DFT results

BaFe3LaO7 (Cmm2, no. 35) by r2SCAN+U => net magnetization μ₀M with unconstrained spin directions 0.00 T, net magnetization per magnetic atom after relaxation of the spin directions 0.00 Bohr magnetons
Si2O3S (P21) by derived from diffusion Monte Carlo on cohesion (with LDA's fixed nodes) and from the RPA on formation and cohesion (on r2SCAN's orbitals) => RPA underbinding in the cohesive energy 0.29 eV per atom
Ba2HfNbTe6 (P21, no. 4) by r2SCAN => mean atomic volume 35 Å³ per atom
GaRuNbO6 (P21) by r2SCAN => magnetization M 0.0 Bohr magnetons per atom
Cu3FeO9RhSc3 (P3m1, no. 156) by r2SCAN+U (remark: the magnetic order is undecided) => magnetization M 0.1 Bohr magnetons per atom
Cu2GaGe (P21, no. 4) by r2SCAN => mean atomic volume 15 Å³ per atom
B4CSc3 (R-3m, no. 166), (10-17) face by r2SCAN => surface energy σ 2.1 J m⁻²
Ca4Fe3Mn2O24Y4Zr3 (Cc, no. 9) by r2SCAN => energy of the lowest non-altermagnetic order relative to the lowest altermagnetic order 1.5 meV per magnetic atom, mean altermagnetic band splitting 0.118 eV, max. AM spin splitting 0.44 eV